Task: estimate the r2SCAN result for the Ni interstitial (Ni_i) in baddeleyite-type hafnium oxide (μ_tot(q = +3) = 1 μB, μ_tot(q = +2) = 0 μB) (remark: the host also self-traps holes; from an extrapolated curve; such barriers missed their lab check, and real ones can be far lower).
Answer: classical activation energy for hole capture at charge +2, from the CC diagram 0.18 eV and Marcus barrier for valence-band hole capture by the +2 charge state 0.19 eV

Task: estimate the HISS result for the Zn-H pair (Zn_In–H_i) in cubic indium oxide (at the In site with 6 O neighbors (average distance 2.19 Å), spin moment 1 μB in the +1 charge state and 0 μB in the 0 charge state, with the 0 charge state in a metastable structure) (remark: the carrier changes its orbital on the way; such barriers missed their lab check, and real ones can be far lower).
Answer: classical electron capture barrier at charge +1 from the configuration coordinate diagram 0.28 eV and Marcus-theory energy barrier to electron capture, initial charge +1 0.34 eV